Relaxed structures from a DFT study of Y2O3 (Ia-3); bixbyite-type structure, in shear on (011) along [100]

They can include metastable forms, forms that only their symmetry keeps from distorting, and reference structures, such as a clean host or a free molecule. Many lattices were held, and may come from another functional.

The crystal (Y2O3), relaxed in RPBE with its shear strain held at 10.5% and its other strains free:
{"group": "P-1", "cell": {"a": 8.861, "b": 9.32, "c": 9.321, "alpha": 109.81, "beta": 107.19, "gamma": 107.23}, "sites": [["O", "2i", 0.0097, 0.272, 0.0391], ["O", "2i", 0.0314, 0.7622, 0.4946], ["O", "2i", 0.0329, 0.0046, 0.2668], ["O", "2i", 0.2216, 0.7342, 0.2695], ["O", "2i", 0.2233, 0.4719, 0.4547], ["O", "2i", 0.2469, 0.5126, 0.9696], ["O", "2i", 0.2637, 0.2277, 0.7312], ["O", "2i", 0.2646, 0.0407, 0.0137], ["O", "2i", 0.2665, 0.735, 0.7757], ["O", "2i", 0.4497, 0.2272, 0.4673], ["O", "2i", 0.4708, 0.4557, 0.2298], ["O", "2i", 0.4872, 0.0365, 0.7638], ["Y", "1b", 0, 0, 0.5], ["Y", "1c", 0, 0.5, 0], ["Y", "1d", 0.5, 0, 0], ["Y", "1h", 0.5, 0.5, 0.5], ["Y", "2i", 0.0275, 0.7818, 0.7512], ["Y", "2i", 0.2244, 0.2507, 0.9671], ["Y", "2i", 0.2399, 0.4641, 0.7114], ["Y", "2i", 0.2477, 0.9632, 0.2168], ["Y", "2i", 0.2891, 0.7565, 0.5399], ["Y", "2i", 0.4642, 0.7106, 0.2471]]}

The crystal (Y2O3), relaxed in RPBE with its shear strain held at 14% and its other strains free:
{"group": "P-1", "cell": {"a": 8.722, "b": 9.333, "c": 9.337, "alpha": 110.1, "beta": 106.3, "gamma": 106.38}, "sites": [["O", "2i", 0.0096, 0.273, 0.0388], ["O", "2i", 0.0293, 0.0026, 0.2653], ["O", "2i", 0.0306, 0.7624, 0.4964], ["O", "2i", 0.2198, 0.734, 0.2699], ["O", "2i", 0.2217, 0.4738, 0.4548], ["O", "2i", 0.2497, 0.513, 0.9702], ["O", "2i", 0.2612, 0.228, 0.7288], ["O", "2i", 0.2625, 0.0414, 0.0162], ["O", "2i", 0.2674, 0.7367, 0.7765], ["O", "2i", 0.4477, 0.2272, 0.4676], ["O", "2i", 0.4724, 0.456, 0.2306], ["O", "2i", 0.4864, 0.0387, 0.7658], ["Y", "1b", 0, 0, 0.5], ["Y", "1c", 0, 0.5, 0], ["Y", "1d", 0.5, 0, 0], ["Y", "1h", 0.5, 0.5, 0.5], ["Y", "2i", 0.0247, 0.781, 0.751], ["Y", "2i", 0.227, 0.251, 0.967], ["Y", "2i", 0.2365, 0.4635, 0.7099], ["Y", "2i", 0.2469, 0.9615, 0.2162], ["Y", "2i", 0.2907, 0.7585, 0.5423], ["Y", "2i", 0.4637, 0.7082, 0.2464]]}

The crystal (Y2O3), relaxed in RPBE with its shear strain held at 17.5% and its other strains free:
{"group": "P-1", "cell": {"a": 8.595, "b": 9.345, "c": 9.355, "alpha": 110.53, "beta": 105.31, "gamma": 105.43}, "sites": [["O", "2i", 0.0096, 0.2744, 0.0386], ["O", "2i", 0.0253, 0.0008, 0.2635], ["O", "2i", 0.029, 0.7618, 0.4977], ["O", "2i", 0.2186, 0.7345, 0.2709], ["O", "2i", 0.2206, 0.4761, 0.4554], ["O", "2i", 0.2523, 0.5127, 0.9707], ["O", "2i", 0.2586, 0.228, 0.726], ["O", "2i", 0.2614, 0.0439, 0.0205], ["O", "2i", 0.2668, 0.7385, 0.777], ["O", "2i", 0.4464, 0.2277, 0.4683], ["O", "2i", 0.4745, 0.4563, 0.2316], ["O", "2i", 0.486, 0.0421, 0.7694], ["Y", "1b", 0, 0, 0.5], ["Y", "1c", 0, 0.5, 0], ["Y", "1d", 0.5, 0, 0], ["Y", "1h", 0.5, 0.5, 0.5], ["Y", "2i", 0.0201, 0.7792, 0.75], ["Y", "2i", 0.2291, 0.2504, 0.9657], ["Y", "2i", 0.2331, 0.463, 0.7085], ["Y", "2i", 0.246, 0.9592, 0.2153], ["Y", "2i", 0.292, 0.7607, 0.5451], ["Y", "2i", 0.4631, 0.7053, 0.2456]]}

The crystal (Y2O3), relaxed in RPBE with its shear strain held at 21% and its other strains free:
{"group": "P-1", "cell": {"a": 8.483, "b": 9.354, "c": 9.387, "alpha": 111.24, "beta": 104.12, "gamma": 104.37}, "sites": [["O", "2i", 0.0082, 0.2755, 0.0382], ["O", "2i", 0.0205, 0.9993, 0.261], ["O", "2i", 0.0261, 0.7596, 0.4975], ["O", "2i", 0.2183, 0.7362, 0.2729], ["O", "2i", 0.2199, 0.4782, 0.456], ["O", "2i", 0.2543, 0.5109, 0.9709], ["O", "2i", 0.2554, 0.2261, 0.7209], ["O", "2i", 0.2632, 0.7402, 0.7761], ["O", "2i", 0.2634, 0.051, 0.0296], ["O", "2i", 0.4466, 0.2286, 0.4688], ["O", "2i", 0.4784, 0.4576, 0.2336], ["O", "2i", 0.4865, 0.0479, 0.7759], ["Y", "1b", 0, 0, 0.5], ["Y", "1c", 0, 0.5, 0], ["Y", "1d", 0.5, 0, 0], ["Y", "1h", 0.5, 0.5, 0.5], ["Y", "2i", 0.0107, 0.7736, 0.7456], ["Y", "2i", 0.2285, 0.2465, 0.9611], ["Y", "2i", 0.2304, 0.4625, 0.7079], ["Y", "2i", 0.2455, 0.9568, 0.2139], ["Y", "2i", 0.2925, 0.7636, 0.5484], ["Y", "2i", 0.4625, 0.7018, 0.2448]]}

The crystal (Y2O3), relaxed in RPBE with its shear strain held at 24.5% and its other strains free:
{"group": "P-1", "cell": {"a": 8.525, "b": 9.289, "c": 9.439, "alpha": 112.03, "beta": 102.42, "gamma": 103.15}, "sites": [["O", "2i", 0.0175, 0.2878, 0.0506], ["O", "2i", 0.0199, 0.7533, 0.493], ["O", "2i", 0.0209, 0.0004, 0.2574], ["O", "2i", 0.2234, 0.4806, 0.4546], ["O", "2i", 0.2312, 0.7527, 0.2834], ["O", "2i", 0.251, 0.2144, 0.7068], ["O", "2i", 0.2513, 0.7385, 0.7698], ["O", "2i", 0.2519, 0.5014, 0.9675], ["O", "2i", 0.277, 0.0695, 0.0515], ["O", "2i", 0.4514, 0.2253, 0.4645], ["O", "2i", 0.4858, 0.0569, 0.788], ["O", "2i", 0.4953, 0.4705, 0.2466], ["Y", "1b", 0, 0, 0.5], ["Y", "1c", 0, 0.5, 0], ["Y", "1d", 0.5, 0, 0], ["Y", "1h", 0.5, 0.5, 0.5], ["Y", "2i", 0.0035, 0.2405, 0.2625], ["Y", "2i", 0.2099, 0.2269, 0.9424], ["Y", "2i", 0.2294, 0.4613, 0.7078], ["Y", "2i", 0.2714, 0.9839, 0.2402], ["Y", "2i", 0.2839, 0.7606, 0.5451], ["Y", "2i", 0.461, 0.6977, 0.2376]]}

The crystal (Y2O3), relaxed in RPBE with its shear strain held at 22.75% and its other strains free:
{"group": "P-1", "cell": {"a": 8.441, "b": 9.35, "c": 9.411, "alpha": 111.65, "beta": 103.41, "gamma": 103.85}, "sites": [["O", "2i", 0.0067, 0.2755, 0.0376], ["O", "2i", 0.018, 0.9992, 0.2594], ["O", "2i", 0.0241, 0.7578, 0.4971], ["O", "2i", 0.2188, 0.7379, 0.2748], ["O", "2i", 0.2202, 0.4799, 0.4563], ["O", "2i", 0.2532, 0.2237, 0.7165], ["O", "2i", 0.2548, 0.5084, 0.9706], ["O", "2i", 0.2593, 0.741, 0.7751], ["O", "2i", 0.2688, 0.0595, 0.0391], ["O", "2i", 0.4471, 0.228, 0.4684], ["O", "2i", 0.4828, 0.4602, 0.2366], ["O", "2i", 0.4868, 0.0519, 0.7803], ["Y", "1b", 0, 0, 0.5], ["Y", "1c", 0, 0.5, 0], ["Y", "1d", 0.5, 0, 0], ["Y", "1h", 0.5, 0.5, 0.5], ["Y", "2i", 0.0031, 0.7677, 0.741], ["Y", "2i", 0.2257, 0.2421, 0.956], ["Y", "2i", 0.2294, 0.4629, 0.7083], ["Y", "2i", 0.2464, 0.9569, 0.2141], ["Y", "2i", 0.2924, 0.7656, 0.5503], ["Y", "2i", 0.4623, 0.7001, 0.2444]]}

The crystal (Y2O3), relaxed in RPBE with its shear strain held at 23.63% and its other strains free:
{"group": "P-1", "cell": {"a": 8.492, "b": 9.309, "c": 9.428, "alpha": 111.97, "beta": 102.84, "gamma": 103.4}, "sites": [["O", "2i", 0.0139, 0.2842, 0.0464], ["O", "2i", 0.019, 0.9997, 0.2577], ["O", "2i", 0.0217, 0.7547, 0.4949], ["O", "2i", 0.2224, 0.4806, 0.4554], ["O", "2i", 0.2285, 0.75, 0.2821], ["O", "2i", 0.2515, 0.2177, 0.7099], ["O", "2i", 0.253, 0.5042, 0.9688], ["O", "2i", 0.2556, 0.7402, 0.7728], ["O", "2i", 0.2737, 0.0656, 0.0471], ["O", "2i", 0.4479, 0.2246, 0.4642], ["O", "2i", 0.4843, 0.0536, 0.784], ["O", "2i", 0.4907, 0.4673, 0.2434], ["Y", "1b", 0, 0, 0.5], ["Y", "1c", 0, 0.5, 0], ["Y", "1d", 0.5, 0, 0], ["Y", "1h", 0.5, 0.5, 0.5], ["Y", "2i", 0.0001, 0.763, 0.7401], ["Y", "2i", 0.215, 0.2324, 0.9472], ["Y", "2i", 0.2297, 0.4621, 0.7077], ["Y", "2i", 0.2647, 0.9777, 0.2339], ["Y", "2i", 0.2876, 0.7637, 0.5478], ["Y", "2i", 0.4617, 0.699, 0.2401]]}

The crystal (Y2O3), relaxed in RPBE with its shear strain held at 23.19% and its other strains free:
{"group": "P-1", "cell": {"a": 8.481, "b": 9.319, "c": 9.421, "alpha": 111.88, "beta": 103.05, "gamma": 103.57}, "sites": [["O", "2i", 0.0119, 0.2821, 0.0441], ["O", "2i", 0.0182, 0.9993, 0.2578], ["O", "2i", 0.0226, 0.7556, 0.4957], ["O", "2i", 0.2218, 0.4804, 0.4557], ["O", "2i", 0.2269, 0.748, 0.281], ["O", "2i", 0.2517, 0.2195, 0.7117], ["O", "2i", 0.2535, 0.5055, 0.9694], ["O", "2i", 0.2572, 0.7404, 0.7737], ["O", "2i", 0.2723, 0.0636, 0.0448], ["O", "2i", 0.4464, 0.2241, 0.4641], ["O", "2i", 0.484, 0.0523, 0.7822], ["O", "2i", 0.4883, 0.466, 0.242], ["Y", "1b", 0, 0, 0.5], ["Y", "1c", 0, 0.5, 0], ["Y", "1d", 0.5, 0, 0], ["Y", "1h", 0.5, 0.5, 0.5], ["Y", "2i", 0.0018, 0.7647, 0.7412], ["Y", "2i", 0.2172, 0.2348, 0.9495], ["Y", "2i", 0.2297, 0.4621, 0.7076], ["Y", "2i", 0.2614, 0.9743, 0.2307], ["Y", "2i", 0.2891, 0.7646, 0.5489], ["Y", "2i", 0.462, 0.6998, 0.2416]]}

The crystal (Y2O3), relaxed in RPBE with its shear strain held at 22.75% and its other strains free:
{"group": "P-1", "cell": {"a": 8.478, "b": 9.325, "c": 9.411, "alpha": 111.82, "beta": 103.24, "gamma": 103.7}, "sites": [["O", "2i", 0.0123, 0.2817, 0.0439], ["O", "2i", 0.0181, 0.9991, 0.2581], ["O", "2i", 0.0229, 0.7561, 0.4958], ["O", "2i", 0.2218, 0.4804, 0.4561], ["O", "2i", 0.2253, 0.746, 0.2795], ["O", "2i", 0.2528, 0.2213, 0.7141], ["O", "2i", 0.2542, 0.5077, 0.9703], ["O", "2i", 0.2585, 0.7406, 0.7744], ["O", "2i", 0.2709, 0.0616, 0.0428], ["O", "2i", 0.446, 0.2249, 0.4645], ["O", "2i", 0.4843, 0.0513, 0.7809], ["O", "2i", 0.4853, 0.4635, 0.2393], ["Y", "1b", 0, 0, 0.5], ["Y", "1c", 0, 0.5, 0], ["Y", "1d", 0.5, 0, 0], ["Y", "1h", 0.5, 0.5, 0.5], ["Y", "2i", 0.0034, 0.7663, 0.7419], ["Y", "2i", 0.2206, 0.2382, 0.9531], ["Y", "2i", 0.2304, 0.4625, 0.708], ["Y", "2i", 0.2591, 0.9721, 0.2288], ["Y", "2i", 0.2894, 0.7641, 0.5484], ["Y", "2i", 0.4615, 0.6999, 0.2412]]}

The crystal (Y2O3), relaxed in RPBE with its shear strain held at 22.01% and its other strains free:
{"group": "P-1", "cell": {"a": 8.464, "b": 9.345, "c": 9.4, "alpha": 111.5, "beta": 103.67, "gamma": 104.06}, "sites": [["O", "2i", 0.0084, 0.277, 0.0392], ["O", "2i", 0.0185, 0.9991, 0.2595], ["O", "2i", 0.0247, 0.7583, 0.4972], ["O", "2i", 0.2204, 0.4795, 0.456], ["O", "2i", 0.2204, 0.7395, 0.2755], ["O", "2i", 0.2539, 0.2244, 0.7179], ["O", "2i", 0.2546, 0.5094, 0.9708], ["O", "2i", 0.261, 0.7405, 0.7754], ["O", "2i", 0.2674, 0.0567, 0.0365], ["O", "2i", 0.4455, 0.2263, 0.4666], ["O", "2i", 0.4816, 0.4604, 0.2365], ["O", "2i", 0.4854, 0.0497, 0.7782], ["Y", "1b", 0, 0, 0.5], ["Y", "1c", 0, 0.5, 0], ["Y", "1d", 0.5, 0, 0], ["Y", "1h", 0.5, 0.5, 0.5], ["Y", "2i", 0.0066, 0.7698, 0.7434], ["Y", "2i", 0.2253, 0.243, 0.9574], ["Y", "2i", 0.23, 0.4627, 0.708], ["Y", "2i", 0.25, 0.9619, 0.2189], ["Y", "2i", 0.2918, 0.7644, 0.549], ["Y", "2i", 0.4623, 0.701, 0.2439]]}
